Simulation summary

compound	symmetry	lab value	theory	result
MnS2	Pa-3	MnS2 (pyrite, Pa-3): ordered moment = 5 μB (for Mn)	DFT-LDA	D(E) averaged from about 0.4 eV below to about 0.4 eV above EF 0.722 states/eV per atom; spin polarisation near the Fermi level -95.25 %; maximum spin magnetic moment on a single atom 1.281 Bohr magnetons
Al3NiCo	R3m	-	GGA-PBEsol	D(E) averaged from about 0.4 eV below to about 0.4 eV above EF 0.841 states/eV per atom; spin polarisation near the Fermi level -37.25 %; maximum spin magnetic moment on a single atom 1.116 Bohr magnetons
CoV3	Pm-3n	-	r2SCAN meta-GGA	D(E) averaged from about 0.4 eV below to about 0.4 eV above EF 0.848 states/eV per atom
ZrN	P63/mmc	-	r2SCAN meta-GGA	D(E) averaged from about 0.4 eV below to about 0.4 eV above EF 0.266 states/eV per atom